Calculated properties

At the AM05 level, a Si-on-As substitution in H2InAsO5 (P-1, triclinic) (1 in every 4 substituted) shows a total magnetic moment per cell of 1 Bohr magnetons and a largest single-site spin moment (m_max) of 0.512 Bohr magnetons. According to r2SCAN, a neutral Al antisite on the P site in GaAlPAs (P3m1, trigonal) (36-site supercell) (remark: doubtful: the moment doesn't fit the electron count, so bands are partly filled on this k-mesh) has a total magnetic moment per cell of 1.464 Bohr magnetons and a largest single-site spin moment (m_max) of 0.135 Bohr magnetons.